DFT results

bixbyite In2O3 (space group Ia-3), Mo on In's site next to N on O's site, charge +1, spin 1/2, on the In site with 6 O at a mean 2.19 Å, about C1 symmetry, nucleus: In with 6 O at 2.12 to 2.27 Å, 3.37 Å from the atom with the most spin
functional: PBEsol on HSE06 geometries
remark: not a gapped ground state in this method
e²Qq/h of ¹¹⁵In: 112 MHz
Voronoi spin population of the atom: 0.012 electrons